* CH$_3$CCH$_2$* → CH$_3$C* + CH$_2$* on the Al/Cu-terminated θ-CuAl$_2$(101) surface: rev-vdW-DF2 (remark: this method missed its lab check) activation energy from the adsorbed reactant 1.54 eV